| Crystal | Case | Functional | Remark | Result |
|---|---|---|---|---|
| InGaZnO4 with an amorphous structure | O atom (bonded to 1 Ga and 3 Zn; 3.17 Å from the defect) at an O vacancy (charge +2; the missing O was bonded to 3 In and 1 Zn; nearest metals Zn at 1.7 Å, In at 2.2 Å, In at 2.3 Å, Ga at 3.1 Å and Ga at 3.3 Å) | HSE06 on r2SCAN geometries | such values missed their lab check; a learned potential made the glass; includes a lasting rearrangement of the glass | oxygen-17 quadrupolar coupling C_Q -3.29 MHz |
| amorphous In-Ga-O with In:Ga = 3:1 | O atom (bonded to 3 In and 1 Ga at 1.82 to 2.28 Å), defect-free quenched configuration #2 | r2SCAN with semicore states | such values missed their lab check; a learned potential made the glass | oxygen-17 quadrupolar coupling C_Q 2.75 MHz |
| amorphous In-Ga-O with In:Ga = 1:2 | O atom (of a hydroxyl; neighbours Ga at 2.08 Å (which has 6 O), Ga at 2.09 Å (6 O), In at 2.26 Å (4 O); H at 0.969 Å; 0.97 Å from the defect) at interstitial H (charge -1; as a hydroxyl; nearest metals Ga at 2.3 Å, Ga at 2.5 Å, In at 2.7 Å, Ga at 2.9 Å and In at 3.1 Å) | HSE06 on r2SCAN geometries | such values missed their lab check; a learned potential made the glass; metals trap two of the electrons, and in HSE06 such forms are almost never as stable as charge +1 | oxygen-17 quadrupolar coupling C_Q -6.26 MHz; electric field gradient asymmetry parameter 0.25 |
| amorphous In-Ga-Zn-O (In:Ga:Zn = 2:1:2) | O atom (bonded to 2 In and 1 Ga at 1.84 to 2.20 Å), defect-free quenched configuration #3 | DFT (r2SCAN) | such values missed their lab check; a learned potential made the glass | oxygen-17 quadrupolar coupling C_Q 5.73 MHz; electric field gradient asymmetry parameter 0.04 |
| amorphous In-Ga-Zn-O (In:Ga:Zn = 5:1:3) | O atom (bonded to 2 In, 1 Ga and 1 Zn at 2.05 to 2.13 Å), defect-free quenched configuration #3 | HSE06 on r2SCAN geometries | such values missed their lab check; a learned potential made the glass | oxygen-17 quadrupolar coupling C_Q 2.84 MHz |
| amorphous Ga-Zn-O with Ga:Zn = 1:5 | O atom (neighbours Zn at 1.84 Å (which has 4 O), Zn at 1.89 Å (4 O), Zn at 1.91 Å (3 O); 2.93 Å from the defect) at interstitial H (charge -1; as H on metal; nearest metals Zn at 1.6 Å, Zn at 1.7 Å, Zn at 3.2 Å, Zn at 3.2 Å and Zn at 3.2 Å) | LAK on r2SCAN geometries | such values missed their lab check; a learned potential made the glass; usually not the lowest form at this charge | oxygen-17 quadrupolar coupling C_Q 4.75 MHz; electric field gradient asymmetry parameter 0.03 |
| amorphous In-Zn-O with In:Zn = 1:1 | O atom (bonded to 2 In and 1 Zn; 3.49 Å from the defect) at interstitial H (charge -1; as a hydroxyl; nearest metals In at 2.6 Å, In at 2.7 Å, In at 2.7 Å, Zn at 2.9 Å and Zn at 3.1 Å) | HSE06 on r2SCAN geometries | such values missed their lab check; a learned potential made the glass; metals trap two of the electrons, and in HSE06 such forms are almost never as stable as charge +1; includes a lasting rearrangement of the glass; the sign means little, as η is near 1 | oxygen-17 quadrupolar coupling C_Q -6.25 MHz |
| amorphous In-Ga-Zn-O (In:Ga:Zn = 2:1:1) | O atom (bonded to 1 In, 1 Ga and 1 Zn; 3.67 Å from the defect) at an O vacancy holding one H (charge +1; as H on metal; the missing O was bonded to 1 In, 1 Ga and 1 Zn; nearest metals Ga at 1.7 Å, Zn at 2.1 Å, In at 2.1 Å, In at 3.6 Å and In at 3.8 Å) | DFT (r2SCAN) | such values missed their lab check; a learned potential made the glass | oxygen-17 quadrupolar coupling C_Q 4.07 MHz; electric field gradient asymmetry parameter 0.48 |
| amorphous In-Ga-Zn-O (In:Ga:Zn = 1:3:2) | O atom (bonded to 1 In and 2 Ga; 2.44 Å from the defect) at interstitial H (charge -1; as a hydroxyl; nearest metals Ga at 2.4 Å, Zn at 2.6 Å, In at 2.9 Å, Zn at 3.0 Å and Zn at 3.0 Å) | DFT (r2SCAN) | such values missed their lab check; a learned potential made the glass; metals trap two of the electrons, and in HSE06 such forms are almost never as stable as charge +1; includes a lasting rearrangement of the glass | oxygen-17 quadrupolar coupling C_Q 4.38 MHz; electric field gradient asymmetry parameter 0.46 |
| amorphous In-Ga-Zn oxide (In:Ga:Zn = 4:2:3) | O atom (bonded to 3 In and 1 Zn at 2.12 to 2.26 Å), defect-free, quenched sample 4 | HSE06 on r2SCAN geometries | such values missed their lab check; a learned potential made the glass | oxygen-17 quadrupolar coupling C_Q -3.81 MHz |
| amorphous In-Ga-Zn-O (In:Ga:Zn = 2:3:1) | O atom (bonded to 3 In; 3.62 Å from the defect) at interstitial H (charge -1; as H on metal; nearest metals In at 1.8 Å, Ga at 1.8 Å, Zn at 2.8 Å, Ga at 3.0 Å and In at 3.1 Å) | DFT (r2SCAN) | such values missed their lab check; a learned potential made the glass; usually not the lowest form at this charge | oxygen-17 quadrupolar coupling C_Q 5.53 MHz; electric field gradient asymmetry parameter 0.09 |
| amorphous In-Ga-Zn-O (In:Ga:Zn = 5:1:6) | O atom (bonded to 4 In; 2.48 Å from the defect) at an O vacancy (charge +2; the missing O was bonded to 4 In; nearest metals In at 1.8 Å, In at 2.2 Å, In at 2.2 Å, In at 2.8 Å and In at 3.6 Å) | HSE06 on r2SCAN geometries | such values missed their lab check; a learned potential made the glass; includes a lasting rearrangement of the glass | oxygen-17 quadrupolar coupling C_Q 3.18 MHz |